We ran r²SCAN on La2TcH6 (Fm-3m) and found that its volume is 12 Å³/atom.

When LaNiZnGe<sub>2</sub> (I-4m2) is calculated with r2SCAN+rVV10, the volume is 18 Å³/atom.